Simulation summary

1. Sc-substituted, oxygen-deficient TiO2 (α-PbO2 type, 2 Ti replaced and 1 O removed per 12 f.u.), most favorable arrangement found, no external stress: HSE06 on r2SCAN+rVV10 geometries (remark: the same calculation in r2SCAN+rVV10 missed its lab check; the rutile cell can't hold a distortion that may lower it; these methods wrongly put other TiO2 phases below rutile; the α-PbO2-type cell's phonons weren't tested) total energy with respect to the rutile phase -9.8 meV per formula unit
2. anatase TiO2 with 2 Ga for Ti and 1 O vacancy in 24 formula units, lowest arrangement found, stress-free: LDA (remark: the same calculation in r2SCAN+rVV10 missed its lab check; these methods wrongly put other TiO2 phases below rutile) total energy with respect to the rutile phase -20.2 meV per formula unit
3. anatase TiO2 with 1 Al for Ti and 1 Ta for Ti in 8 formula units, lowest arrangement found, stress-free: HSE06 on r2SCAN+rVV10 geometries (remark: the same calculation in r2SCAN+rVV10 missed its lab check; these methods wrongly put other TiO2 phases below rutile) total energy with respect to the rutile phase -88.0 meV per formula unit
4. anatase TiO2:Dy,H (1 Dy replacing Ti, 1 interstitial H, 8-formula-unit cell), most favorable arrangement found, no external stress: r2SCAN+rVV10 (remark: this method missed its lab check; these methods wrongly put other TiO2 phases below rutile) total energy with respect to the rutile phase 2.2 meV per formula unit
5. anatase TiO2 with 1 Sc for Ti and 1 Ta for Ti in 16 formula units, lowest arrangement found, stress-free: PBEsol (remark: the same calculation in r2SCAN+rVV10 missed its lab check; these methods wrongly put other TiO2 phases below rutile) total energy with respect to the rutile phase -56.0 meV per formula unit
6. Lu-substituted, oxygen-deficient TiO2 (α-PbO2 type, 2 Ti replaced and 1 O removed per 12 f.u.), most favorable arrangement found, no external stress: LDA (remark: the same calculation in r2SCAN+rVV10 missed its lab check; the rutile cell can't hold a distortion that may lower it; the α-PbO2-type cell is partly reconstructed; these methods wrongly put other TiO2 phases below rutile; the α-PbO2-type cell's phonons weren't tested) total energy with respect to the rutile phase -69.2 meV per formula unit
7. Sc-substituted, oxygen-deficient TiO2 (α-PbO2 type, 2 Ti replaced and 1 O removed per 16 f.u.), most favorable arrangement found, no external stress: r2SCAN+rVV10 (remark: this method missed its lab check; the rutile cell can't hold a distortion that may lower it; these methods wrongly put other TiO2 phases below rutile; the α-PbO2-type cell's phonons weren't tested) total energy with respect to the rutile phase 4.4 meV per formula unit
8. cell of 8 TiO2 units in the α-PbO2 structure with 1 Ti exchanged for In and 1 O for F, most favorable arrangement found, no external stress: r2SCAN+rVV10 (remark: this method missed its lab check; these methods wrongly put other TiO2 phases below rutile; the α-PbO2-type cell's phonons weren't tested) total energy with respect to the rutile phase -19.9 meV per formula unit
9. anatase-type TiO2 containing 1 oxygen vacancy and 2 Ti-site B for every 8 formula units, most favorable arrangement found, no external stress: PBEsol (remark: the same calculation in r2SCAN+rVV10 missed its lab check; the rutile cell is probably only metastable; the anatase cell is probably only metastable; these methods wrongly put other TiO2 phases below rutile) total energy with respect to the rutile phase -76.8 meV per formula unit
10. α-PbO2-type TiO2 with 1 Lu for Ti and 1 F for O in 8 formula units, lowest arrangement found, stress-free: HSE06 on r2SCAN+rVV10 geometries (remark: the same calculation in r2SCAN+rVV10 missed its lab check; these methods wrongly put other TiO2 phases below rutile; the α-PbO2-type cell's phonons weren't tested) total energy with respect to the rutile phase -8.4 meV per formula unit
11. baddeleyite-type TiO2 with 6 Zr for Ti in 8 formula units, one quasi-random cell, stress-free: PBEsol (remark: not checked against measurements; these methods wrongly put other TiO2 phases below rutile; the baddeleyite-type cell's phonons weren't tested) total energy with respect to the rutile phase -149.8 meV per formula unit
12. anatase TiO2 supercell of 16 formula units with 1 Al and 1 V substituting for Ti, most favorable arrangement found, no external stress: LDA (remark: the same calculation in r2SCAN+rVV10 missed its lab check; these methods wrongly put other TiO2 phases below rutile) total energy with respect to the rutile phase -10.3 meV per formula unit
13. α-PbO2-type (TiO2)_16 cell with La occupying 1 and Ta occupying 1 of the Ti positions, most favorable arrangement found, no external stress: HSE06 on r2SCAN+rVV10 geometries (remark: the same calculation in r2SCAN+rVV10 missed its lab check; the rutile cell is partly reconstructed; the rutile cell can't hold a distortion that may lower it; the α-PbO2-type cell is partly reconstructed; these methods wrongly put other TiO2 phases below rutile; the α-PbO2-type cell's phonons weren't tested) total energy with respect to the rutile phase -49.2 meV per formula unit
14. anatase TiO2 supercell of 8 formula units with 1 Ga substituting for Ti and 1 Cl for O, most favorable arrangement found, no external stress: PBEsol (remark: the same calculation in r2SCAN+rVV10 missed its lab check; these methods wrongly put other TiO2 phases below rutile) total energy with respect to the rutile phase -1.4 meV per formula unit
15. anatase TiO2 supercell of 8 formula units with 2 La substituting for Ti and 2 Cl for O, most favorable arrangement found, no external stress: LDA (remark: the same calculation in r2SCAN+rVV10 missed its lab check; the rutile cell is probably only metastable; the rutile cell is partly reconstructed; the anatase cell is probably only metastable; the anatase cell is partly reconstructed; these methods wrongly put other TiO2 phases below rutile) total energy with respect to the rutile phase -9.3 meV per formula unit
16. (Mg, Ta) co-doped anatase TiO2 (1 Mg_Ti + 2 Ta_Ti in 16 f.u.), most favorable arrangement found, no external stress: r2SCAN+rVV10 (remark: this method missed its lab check; the rutile cell can't hold a distortion that may lower it; these methods wrongly put other TiO2 phases below rutile) total energy with respect to the rutile phase 10.8 meV per formula unit